Formula & Symmetry & Method & Result \\
\hline
PtIrRu4W2 & P1, no. 1 & GGA-PBEsol & DOS within ~0.4 eV of E_F 0.552 states/eV per atom; energy relative to the Amm2 ordering -2.251 meV/atom \\
TiPd3TeSe7 & Cm, no. 8 & HSE06+D3(BJ) & DOS within ~0.4 eV of E_F 0.230 states/eV per atom \\